[mBEEF] PdAg₄Zn₅ [P4/mmm], (101) face, d_slab = 12.1 Å (remark: doubtful: it includes the strain energy of another functional's geometry): surface energy = 1.04 J/m²